First-principles data

* ordered In0.2Ga0.8As0.6Sb0.4(11-20) surface in R3m, thickness t = 6.3 Å: HSE (remark: doubtful: it includes the strain energy of another functional's geometry) specific surface energy 0.6 J/m2